{"formula": "single N-for-O substitution in an amorphous oxide with cation composition In:Ga:Zn = 3:1:2", "case": "O site, d(Zn–O) = 1.93, 1.94 Å and d(In–O) = 2.05 Å in the defect-free cell", "xc": "DFT (r2SCAN)", "remark": "a learned potential made the glass; not checked against measurements, and a related check on crystals missed; a single hole may be bound too weakly; one site in one model", "donor level (+1/0) below E_c [eV]": 0.74, "acceptor level (0/-1) below E_c [eV]": 0.13, "donor level (+1/0) above E_v [eV]": 0.37, "acceptor level (0/-1) above E_v [eV]": 0.98}
{"formula": "defect of charge +2 consisting of holes self-trapped as a peroxide in an amorphous oxide of indium, gallium and zinc in the atomic ratio 1:1:2", "case": "on atoms up to a few Å from an O site at the VB top, whose original bonds to Zn measured 1.93, 1.97, 1.98 and 2.04 Å", "xc": "DFT (r2SCAN)", "remark": "a learned potential made the glass; not checked against measurements, and a related check on crystals missed; a single hole may be bound too weakly; one site in one model", "double donor level (+2/+1) below E_c [eV]": 1.43, "double donor level (+2/+1) above E_v [eV]": 0.00}
{"formula": "self-trapped holes (a peroxide at charge +2) in amorphous In-Ga-Zn oxide (In:Ga:Zn = 1:2:1)", "case": "on atoms within a few Å of an O site at the top of the valence band, originally bonded to Ga at 1.92 Å, Zn at 1.92 Å, Zn at 1.95 Å, In at 2.41 Å", "xc": "DFT (r2SCAN)", "remark": "a learned potential made the glass; not checked against measurements, and a related check on crystals missed; one site in one model", "transition level (+2/0) below E_c [eV]": 1.16, "transition level (+2/0) above E_v [eV]": 0.25}
{"formula": "one N atom replacing one O atom in a-InGaZnO₄", "case": "at an O site originally bonded to Ga at 1.92 Å, Zn at 2.00 Å, Ga at 2.11 Å, In at 2.25 Å", "xc": "HSE06 (relaxed in HSE06)", "remark": "a learned potential made the glass; not checked against measurements, and a related check on crystals missed; one site in one model", "donor level (+1/0) below E_c [eV]": 0.89, "acceptor level (0/-1) below E_c [eV]": 1.19, "transition level (+1/-1) above E_v [eV]": 1.42, "donor level (+1/0) above E_v [eV]": 1.57, "acceptor level (0/-1) above E_v [eV]": 1.26}
{"formula": "single N-for-O substitution in an amorphous oxide with cation composition In:Ga:Zn = 2:1:3", "case": "O site originally coordinated by three In (2.05, 2.28, 2.29 Å) and one Zn (2.16 Å)", "xc": "HISS", "remark": "a learned potential made the glass; not checked against measurements, and a related check on crystals missed; a single hole may be bound too weakly; one site in one model", "donor level (+1/0) below E_c [eV]": 0.86, "acceptor level (0/-1) below E_c [eV]": 0.93, "donor level (+1/0) above E_v [eV]": 2.14, "acceptor level (0/-1) above E_v [eV]": 2.07}
{"formula": "amorphous indium gallium zinc oxide (In:Ga:Zn = 4:1:1 in atomic ratio) with interstitial oxygen", "case": "site hosting a peroxo group at defect charge 0, one O having In neighbors at 2.16 and 2.18 Å, its partner Zn at 2.07 Å and In at 2.32 and 2.40 Å", "xc": "HISS", "remark": "a learned potential made the glass; not checked against measurements, and a related check on crystals missed; one site in one model", "transition level (0/-2) below E_c [eV]": 1.36, "transition level (0/-2) above E_v [eV]": 1.90}
{"formula": "single F-for-O substitution in an amorphous oxide with cation composition In:Ga:Zn = 3:2:1", "case": "O site, original bond lengths 1.84 Å (Ga), 2.08 Å (In), 2.11 Å (In)", "xc": "hybrid DFT (HSE06)", "remark": "a learned potential made the glass; not checked against measurements; one site in one model; includes a lasting rearrangement of the glass", "transition level (+1/-1) below E_c [eV]": -1.02}
{"formula": "an O vacancy in amorphous In-Ga oxide (In:Ga = 1:1)", "case": "180-atom sample no. 1", "xc": "HSE06 (relaxed in HSE06)", "remark": "a learned potential made the glass; not checked against measurements; the RPA puts such levels lower in energy; corrected for the glass's own relaxation", "+2/0 transition level depth below the conduction band edge, from the global-minimum site of each charge state [eV]": -0.30}